{"compound": "saddle-point configuration for an inward H hop at the Rh(100) surface", "system": "adsorbed hydrogen at 10.4 atoms per nm² (6 per cell), only the most loosely bound atom going subsurface, between its most favorable sites on the surface and at most 2.15 Å below it", "method": "rev-vdW-DF2", "remark": "the saddle leads to a state with another adatom moved", "height of H above the clean surface's top atoms [Å]": -1.07, "distance from H to the nearest Rh [Å]": 1.64, "distance from H to the nearest other H of the layer [Å]": 2.82, "Bader charge of H [e]": -0.07}
{"compound": "atomic H adsorbate on the Ru(101̄1) slab", "system": "least strongly bound atom of the H adlayer (10.6 nm⁻², 7 per cell), lowest-energy site, other adatoms remaining on the surface", "method": "rev-vdW-DF2", "height of H above the clean surface's top atoms [Å]": 0.94, "distance from H to the nearest Ru [Å]": 1.88, "distance from H to the nearest other H of the layer [Å]": 2.74, "Bader charge of H [e]": -0.21}